Computed values

When Sc3GaN4 (Pmmm) is calculated with PET-OMAD-S (machine-learned potential), the bulk modulus is 200 GPa.
When GaGeIO$_6$ (P312, trigonal) is calculated with DFT (PBEsol), the bulk modulus is 108 GPa.